First-principles data

- Si₃C(110) (Imm2, No. 44), 6.5-Å-thick slab: PET-OMat-S (machine-learned potential) surface energy per unit area 1.48 J/m2
- 2H-GaSb(10-10), 3.8-Å-thick slab: MACE-MPA-0+D3(BJ) (machine-learned potential) surface energy per unit area 0.55 J/m2
- ThAgPO(100) (P4/nmm, No. 129), 9.9-Å-thick slab: optB86b-vdW (remark: doubtful: it includes the strain energy of another functional's geometry) surface energy per unit area 1.68 J/m2
- cubic BAs(110), 5.1-Å-thick slab: LDA (remark: doubtful: it includes the strain energy of another functional's geometry) surface energy per unit area 1.85 J/m2
- marcasite-type NiAs₂(001), 8.8-Å-thick slab: PBEsol surface energy per unit area 1.25 J/m2
- Zr3Si (P42/n), (110) surface, 7.7 Å film: LDA (remark: doubtful: it includes the strain energy of another functional's geometry) surface energy per unit area 1.95 J/m2
- rhombohedral GeTe(11-20), 16.6-Å-thick slab: PBEsol surface energy per unit area 0.35 J/m2
- NaCuO₂(010) (C2/m, No. 12), 5.5-Å-thick slab: r2SCAN surface energy per unit area 2.63 J/m2
- Nb2CN (P3m1), (11-20) surface, 6.5 Å film: r2SCAN (remark: doubtful: it includes the strain energy of another functional's geometry) surface energy per unit area 1.56 J/m2
- NbMn₂Al(110) (Fm-3m, No. 225), 6.4-Å-thick slab: PBE surface energy per unit area 2.26 J/m2
- ordered Cd₀.₅Mg₀.₅Te(11-20) (P3m1, No. 156), 9.3-Å-thick slab: r2SCAN (remark: doubtful: it includes the strain energy of another functional's geometry) surface energy per unit area 0.29 J/m2
- ordered InP₀.₅Sb₀.₅(11-20) (P3m1, No. 156), 8.9-Å-thick slab: r2SCAN (remark: doubtful: it includes the strain energy of another functional's geometry) surface energy per unit area 0.39 J/m2
- TiTaSi₂(11-20) (P-6m2, No. 187), 8.7-Å-thick slab: MS2 (remark: doubtful: it includes the strain energy of another functional's geometry) surface energy per unit area 2.15 J/m2
- NiAl(10-10) (R-3m, No. 166), 8.7-Å-thick slab: SevenNet-l3i5 (machine-learned potential) surface energy per unit area 1.47 J/m2
- GaAl₂AsSb₂(010) (Imm2, No. 44), 19.1-Å-thick slab: r2SCAN surface energy per unit area 0.68 J/m2
- FeNiSi₂(100) (P2₁, No. 4), 4.5-Å-thick slab: PBE (remark: doubtful) surface energy per unit area 1.54 J/m2
- C49 TiSi₂(001) (Cmcm, No. 63), 5.4-Å-thick slab: PET-MAD-S 1.6 (machine-learned potential) surface energy per unit area 1.94 J/m2
- IrSbTe(100) (Pca2₁, No. 29), 6.4-Å-thick slab: revPBE (remark: doubtful: it includes the strain energy of another functional's geometry) surface energy per unit area 0.82 J/m2
- Ta₂V₃Si(10-10) (P6₃/mmc, No. 194), 12.7-Å-thick slab: PBEsol surface energy per unit area 3.03 J/m2
- TaP(110) (I4₁md, No. 109), 8.2-Å-thick slab: vdW-DF-cx (remark: doubtful: it includes the strain energy of another functional's geometry) surface energy per unit area 2.76 J/m2
- CoAl(10-10) (R-3m, No. 166), 6.2-Å-thick slab: PBEsol surface energy per unit area 1.71 J/m2
- ordered Cd₀.₇₅Hg₀.₂₅Se₀.₂₅Te₀.₇₅(11-20) (R3m, No. 160), 11.3-Å-thick slab: Stillinger-Weber (force field) surface energy per unit area 0.56 J/m2
- Fe(001) (Fm-3m, No. 225), 20.5-Å-thick slab: PBEsol (remark: doubtful) surface energy per unit area 3.80 J/m2 [measured: Fe (δ, Im-3m): mean surface energy 2.08 J/m² (polycrystal)]
- NiFe (R-3m), (11-20) surface, 4.9 Å film: PBEsol surface energy per unit area 2.62 J/m2